Calculated properties

Formula  Case  Method  Remark  Result
the reaction HCOOH* → COOH* + H* on Ru(0001) precovered with 1.3 chd per nm²  1.59 nm² cell, chd: 1,3-cyclohexadiene  r2SCAN+rVV10//rev-vdW-DF2  the same calculation in rev-vdW-DF2 missed its lab check on clean surfaces' barriers; the search may have missed a lower arrangement of the layer  energy barrier for the surface reaction from the adsorbed initial state 0.02 eV; reverse activation barrier from the separately adsorbed products 0.93 eV
amorphous SiO<sub>2</sub> slab bearing 4.1 OH per square nanometer of surface  band of the O-H stretch of hydrogen-bonded OH bonded to Si (one mode per cell) at the reacting site before the step O-H* + O-Ru(C5H5)* → (O)2Ru* + CpH (earlier: RuCp2 binds at O-H and loses Cp as CpH), computational cell 1.5 nm² in area  r2SCAN+rVV10  such values missed their lab check in r2SCAN+rVV10; one small patch, and a learned potential made the glass; rough for a hydrogen-bonded group  anharmonic wavenumber ν̃_anh (Morse approximation) 3266 cm-1
amorphous gallium zinc oxide with an atomic Ga:Zn ratio of 1:5  O atom (neighbours Ga at 1.79 Å (which has 4 O), Zn at 1.92 Å (3 O), Zn at 1.93 Å (4 O); 2.71 Å from the defect) at an O vacancy (charge 0; the missing O was bonded to 1 Ga and 2 Zn; nearest metals Ga at 1.6 Å, Zn at 1.6 Å, Zn at 1.7 Å, Zn at 3.2 Å and Ga at 3.3 Å)  LAK with a full core hole on r2SCAN geometries  such values missed their lab check; a learned potential made the glass  E<sub>onset</sub>(with defect) − E<sub>onset</sub>(without defect) for the same atom's O K-edge absorption -0.07 eV; centre-of-gravity shift of the O K-edge absorption spectrum with respect to the same atom in the defect-free cell -0.07 eV
third saddle point along the neutral hydrolysis path of the Ge-O bond of Ge(OH)<sub>3</sub>-OGe(OH)<sub>3</sub> (cluster model for GeO<sub>2</sub>) in water  4 further explicit waters, in pure water, associative path; at this point: H transfer  ωB97M-V/SMD//B3LYP-D4  -  Wiberg bond index of the Ge–O bond to the leaving group 0.43; IAO atomic charge at the Ge centre 1.73 e; IAO atomic charge on the departing O atom -0.85 e
single Ag adatom at an A step (with a square microfacet) of Re(0001)  -  transition-state theory on r2SCAN+rVV10  this method missed its lab check on barriers  k<sub>terrace</sub> per path for hopping (T = 25 °C) 1.9e+10 s⁻¹; k<sub>terrace</sub> per path for hopping (T = 100 °C) 4.5e+10 s⁻¹
non-crystalline HfO<sub>2</sub> carrying OH at 6.7 nm⁻²  one impact of a neutral 25 eV Ar atom, incident at 90° to the surface plane, undeflected path 1.81 Å from H and 1.95 Å from O, respectively 0.8 and 1.2 Å beneath the highest host atom, depth positive below that atom, target temperature 0 K  r2SCAN molecular dynamics  the total energy wasn't well conserved; one trajectory, not a mean; a learned potential made the glass  projectile's kinetic energy 176.4 fs into the simulation 10.94 eV
F⁻-mediated scission, with NH<sub>4</sub>⁺ present, of the Ge-Ge σ bond in GeH(GeH<sub>3</sub>)<sub>2</sub>-GeH<sub>3</sub> in water (cluster model of germanium)  3 extra explicit H2O, [preassociated etchant] = 1 M, direct route, no adduct  PBE0-D3(BJ)/SMD//B3LYP-D4  this method missed its lab check; the change with temperature is unreliable; ωB97M-V's barriers for Ge and SiGe are far above those from measured etch rates  lg(k/s⁻¹) per bond from Eyring theory at 80 °C and c(preassociated etchant) = 1 mol/L -12.7
CH<sub>3</sub>C(CH<sub>2</sub>)CH<sub>3</sub>_ad on the Si-terminated (112) facet of tetragonal WSi<sub>2</sub> in the presence of 14.5 preadsorbed silicon atoms per nm²  slab area 1.24 × 10⁻¹⁴ cm² per cell  rev-vdW-DF2  this method missed its lab check on clean surfaces; the surface itself rearranges; an adsorbed state may be short-lived; the search may have missed a lower arrangement of the layer  adsorption energy (negative values indicate binding) -2.02 eV; E<sub>ads</sub> − E<sub>ads</sub>(clean surface), positive if weaker -0.76 eV